Computed values

At the r²SCAN with spin–orbit coupling level, Mn5Ga2Si (manganese gallium silicide) in No. 139 shows a Ga orbital moment for magnetization along the c axis of -0.001 μ_B and an orbital contribution to the Ga magnetic moment with spins oriented along the a axis of -0.002 μ_B. According to r²SCAN with spin–orbit coupling, Sc5CoIr4 intermetallic in No. 123 has a Co orbital moment for magnetization along [110] of 0.042 μ_B. At the r²SCAN with spin–orbit coupling level, YCo4Al intermetallic in No. 187 shows an Y orbital moment for magnetization along the c axis of -0.025 μ_B, an Al orbital moment for magnetization along the c axis of -0.001 μ_B, an orbital contribution to the Y magnetic moment with spins oriented along the a axis of -0.019 μ_B and an orbital contribution to the Al magnetic moment with spins oriented along the a axis of -0.002 μ_B. At the r²SCAN with spin–orbit coupling level, V14FeRu intermetallic in No. 123 shows a Fe orbital moment for magnetization along the c axis of 0.027 μ_B, a Ru orbital moment for magnetization along the c axis of 0.003 μ_B, an orbital contribution to the Fe magnetic moment with spins oriented along the a axis of 0.027 μ_B and an orbital contribution to the Ru magnetic moment with spins oriented along the a axis of 0.003 μ_B. At the r²SCAN with spin–orbit coupling level, Y2FeIrSi2 (yttrium iron iridium silicide) in No. 115 shows an orbital moment μ_L of Fe for b-axis magnetisation of 0.049 μ_B and an orbital contribution to the Fe magnetic moment with spins oriented along the a axis of 0.049 μ_B. According to r²SCAN with spin–orbit coupling, V2NiRu intermetallic in No. 123 has a Ni orbital moment for magnetization along the c axis of 0.020 μ_B. According to r²SCAN with spin–orbit coupling, MnZrSe3 (manganese zirconium selenide) in No. 11 has a Mn orbital moment for magnetization along [1 0 0.32] of 0.017 μ_B, a Zr orbital moment for magnetization along [1 0 0.32] of 0.001 μ_B, a Mn orbital moment for magnetization along [−0.39 0 1] of 0.013 μ_B and a Zr orbital moment for magnetization along [−0.39 0 1] of -0.004 μ_B. At the r²SCAN with spin–orbit coupling level, Fe5Ni6Rh intermetallic in No. 65 shows an orbital moment μ_L of Rh for b-axis magnetisation of 0.058 μ_B and a Rh orbital moment for magnetization along the c axis of 0.058 μ_B. At the r²SCAN with spin–orbit coupling level, Ta2FeRh9 in P4/mmm shows a Fe orbital moment for magnetization along the c axis of 0.069 μ_B and an orbital contribution to the Fe magnetic moment with spins oriented along the a axis of 0.068 μ_B. At the r²SCAN with spin–orbit coupling level, La2Mg4FeCu intermetallic in No. 38 shows a Fe orbital moment for magnetization along the c axis of 0.061 μ_B and an orbital contribution to the Fe magnetic moment with spins oriented along the a axis of 0.055 μ_B. At the r²SCAN with spin–orbit coupling level, Y2MnCo3Ge4 (yttrium manganese cobalt germanide) in No. 115 shows a Mn orbital moment for magnetization along the c axis of 0.022 μ_B and an orbital contribution to the Mn magnetic moment with spins oriented along the a axis of 0.017 μ_B. At the r²SCAN with spin–orbit coupling level, MnRh3Pt12 intermetallic in No. 123 shows a Mn orbital moment for magnetization along the c axis of 0.043 μ_B and a Mn orbital moment for magnetization along [110] of 0.044 μ_B. According to r²SCAN with spin–orbit coupling, NiPdCu2 intermetallic in No. 59 has a Ni orbital moment for magnetization along [0 1 −0.41] of 0.054 μ_B and a Pd orbital moment for magnetization along [0 1 −0.41] of 0.002 μ_B. At the r²SCAN with spin–orbit coupling level, Y4Mg3Fe2 intermetallic in No. 10 shows a Fe orbital moment for magnetization along [1 0 0.90] of 0.046 μ_B and an orbital moment μ_L of Fe for b-axis magnetisation of 0.046 μ_B. According to r²SCAN with spin–orbit coupling, Nb7Ni6 intermetallic in No. 166 has a Ni orbital moment for magnetization along the c axis of 0.016 μ_B and an orbital contribution to the Ni magnetic moment with spins oriented along the a axis of 0.011 μ_B. According to r²SCAN with spin–orbit coupling, HfTiMn2 in P4/mmm has a Hf orbital moment for magnetization along the c axis of -0.038 μ_B, a Ti orbital moment for magnetization along the c axis of -0.030 μ_B and a Hf orbital moment for magnetization along [110] of -0.057 μ_B. At the r²SCAN with spin–orbit coupling level, Nb2FeSi2 (niobium iron silicide) in No. 71 shows a Fe orbital moment for magnetization along the c axis of 0.057 μ_B and an orbital moment μ_L of Fe for b-axis magnetisation of 0.071 μ_B. At the r²SCAN with spin–orbit coupling level, Co2InIr2ZnZr2 in No. 115 shows a Co orbital moment for magnetization along the c axis of 0.045 μ_B, an Ir orbital moment for magnetization along the c axis of 0.032 μ_B, an orbital contribution to the Co magnetic moment with spins oriented along the a axis of 0.050 μ_B and an orbital contribution to the Ir magnetic moment with spins oriented along the a axis of 0.025 μ_B. According to r²SCAN with spin–orbit coupling, MgMnNi2C (magnesium manganese nickel carbide) in No. 123 has a Mn orbital moment for magnetization along the c axis of 0.011 μ_B and an orbital contribution to the Mn magnetic moment with spins oriented along the a axis of 0.014 μ_B. At the r²SCAN with spin–orbit coupling level, TlAgMnI4 in I-4 shows a Mn orbital moment for magnetization along the c axis of 0.039 μ_B and an orbital contribution to the Mn magnetic moment with spins oriented along the a axis of 0.017 μ_B. At the r²SCAN with spin–orbit coupling level, FeCoNiPt intermetallic in No. 47 shows a Fe orbital moment for magnetization along the c axis of 0.063 μ_B, a Ni orbital moment for magnetization along the c axis of 0.013 μ_B, an orbital moment μ_L of Fe for b-axis magnetisation of 0.061 μ_B and an orbital moment μ_L of Co for b-axis magnetisation of 0.073 μ_B. According to r²SCAN with spin–orbit coupling, Ba3Cu2Fe2O5Se2 in No. 139 has a Fe orbital moment for magnetization along the c axis of 0.020 μ_B and a Fe orbital moment for magnetization along [110] of 0.021 μ_B. According to r²SCAN with spin–orbit coupling, BaCuCrSe3 (barium copper chromium selenide) in No. 63 has an orbital moment μ_L of Cr for b-axis magnetisation of 0.000 μ_B and an orbital contribution to the Cr magnetic moment with spins oriented along the a axis of -0.004 μ_B. At the r²SCAN with spin–orbit coupling level, Ti4CrIr3 intermetallic in No. 123 shows a Cr orbital moment for magnetization along the c axis of 0.003 μ_B and an orbital contribution to the Cr magnetic moment with spins oriented along the a axis of 0.006 μ_B. At the r²SCAN with spin–orbit coupling level, MnPd6Sn intermetallic in No. 123 shows a Mn orbital moment for magnetization along the c axis of 0.015 μ_B and an orbital contribution to the Mn magnetic moment with spins oriented along the a axis of 0.016 μ_B. According to r²SCAN with spin–orbit coupling, MnCo2 intermetallic in No. 164 has a Mn orbital moment for magnetization along the c axis of 0.021 μ_B and an orbital contribution to the Mn magnetic moment with spins oriented along the a axis of 0.015 μ_B. According to r²SCAN with spin–orbit coupling, ScTi5Co6 intermetallic in No. 71 has a Sc orbital moment for magnetization along the c axis of -0.008 μ_B and an orbital contribution to the Sc magnetic moment with spins oriented along the a axis of -0.008 μ_B. At the r²SCAN with spin–orbit coupling level, InCrF6 (indium chromium fluoride) in No. 12 shows a Cr orbital moment for magnetization along [1 0 −0.72] of -0.026 μ_B. According to r²SCAN with spin–orbit coupling, CrNiIr2 intermetallic in No. 123 has a Ni orbital moment for magnetization along the c axis of 0.032 μ_B, an Ir orbital moment for magnetization along the c axis of 0.096 μ_B, an orbital contribution to the Ni magnetic moment with spins oriented along the a axis of 0.002 μ_B and an orbital contribution to the Ir magnetic moment with spins oriented along the a axis of 0.104 μ_B. According to r²SCAN with spin–orbit coupling, hexagonal Gd2O3 in No. 164 has an orbital contribution to the Gd magnetic moment with spins oriented along the a axis of 0.015 μ_B and a Gd orbital moment for magnetization along [122] of 0.015 μ_B. At the r²SCAN with spin–orbit coupling level, Ti4VPd intermetallic in No. 12 shows a V orbital moment for magnetization along [0.02 0.02 1] of -0.022 μ_B and a V orbital moment for magnetization along [1 −0.02 0.46] of -0.020 μ_B. At the r²SCAN with spin–orbit coupling level, BaMnO2Se in No. 63 shows a Mn orbital moment for magnetization along [0 1 −0.44] of -0.015 μ_B, an O orbital moment for magnetization along [0 1 −0.44] of 0.003 μ_B and a Se orbital moment for magnetization along [0 1 −0.44] of 0.001 μ_B.